Calculated properties

Compound  Space group  Case  Method  Enthalpy of formation [eV atom⁻¹]  observed
BaZrWO6  P6322  -  r2SCAN  -3.1  -
CoNi8In7  Cm  -  r2SCAN  -0.1  -
Ag$_2$CoI$_4$  No. 121  -  r2SCAN+U+rVV10  -0.3  -
InSbTe$_2$  No. 166  -  r2SCAN+rVV10  -0.2  -
Ba$_2$NiTcO$_6$  No. 225  -  r2SCAN  -2.2  -
FeNbI$_6$  No. 8  -  r2SCAN+U  -0.5  -
Cs$_2$MnSnCl$_6$  No. 225  -  r2SCAN  -1.8  -
MoBr3  Pmmn  -  r2SCAN+rVV10  -0.8  MoBr3 (phase not stated): formation enthalpy = -284 kJ/mol (298 K)
BaAuTeF  No. 11  -  r2SCAN+rVV10  -2.1  -
Be$_2$Al$_2$S$_5$  No. 15  -  r2SCAN+rVV10  -1.1  -
K4Tc2NCl9  P4/mmm  -  r2SCAN  -1.6  -
LaBiSe$_3$  No. 160  -  PBE  -1.1  -
scheelite-type CaZnF$_4$  -  -  r2SCAN+rVV10  -3.4  -
YV6Sn4  R-3m  no spin  r2SCAN  -0.2  -
YPtB  P213  -  PBE  -0.9  -
AuPS$_4$  No. 2  -  PBE  -0.2  -
CsAlO$_2$  No. 10  -  r2SCAN  -2.7  -
Cs$_2$HgTe$_2$  No. 55  -  PBE  -0.8  -
Ir$_2$NiSi  No. 62  -  PBE  -0.4  -
Cs5Ni2Au3O10  P1  -  r2SCAN+U  -1.0  -
UTa3C2N2  P63/mmc  -  r2SCAN  -1.0  -
SrCaSi$_4$  No. 119  -  r2SCAN  -0.4  -
PbBe(OH)4  P21  -  r2SCAN+rVV10  -1.5  -
LiF·2H$_2$O  No. 122  -  r2SCAN+rVV10  -1.6  -